DFT results

According to r²SCAN, MoSnO4 (P2_13, no. 198) ((001) plane strained biaxially by +3%) has a strain energy of 3.477 meV/atom and a mean in-plane stress (negative in compression) of 1.012 GPa. At the r2SCAN+D3(BJ) level, huanzalaite (MgWO4) (under +3.38% shear between [100] and [010]) shows a strain energy of 1.877 meV/atom and a shear stress τ of 1.668 GPa. At the r²SCAN level, LaAuSO2 (P21) (-2.4% biaxial strain in the (001) plane) shows a strain energy of 6.936 meV/atom and a mean in-plane stress (negative in compression) of -2.328 GPa. At the r²SCAN level, ordered Sn0.5Ge0.5S0.5Se0.5 (R3m, no. 160) ((0001) plane strained biaxially by +4.5%) shows a strain energy of 21.54 meV/atom and a mean in-plane stress (negative in compression) of 3.230 GPa. At the r²SCAN level, rutile SnO2 ((110) plane strained biaxially by +1.2%) shows a strain energy of 5.339 meV/atom and a mean in-plane stress (negative in compression) of 6.175 GPa. At the r²SCAN level, Mg2PN3 (Cmc2_1, no. 36) ((100) in-plane biaxial strain of +2%, no out-of-plane cell relaxation) shows a strain energy of 9.186 meV/atom and a mean in-plane stress (negative in compression) of 6.995 GPa. According to PET-MAD-S 1.6 (machine-learned potential), Bi2O2Te (I4/mmm) (+3% uniaxial strain along [001], other dimensions held) has a strain energy of 5.507 meV/atom and a uniaxial stress σ (positive in tension) of 2.846 GPa. At the r²SCAN level, KLiPdCl6 (P312) (-2.4% biaxial strain in the (11-20) plane) shows a strain energy of 2.378 meV/atom and a mean in-plane stress (negative in compression) of -0.591 GPa.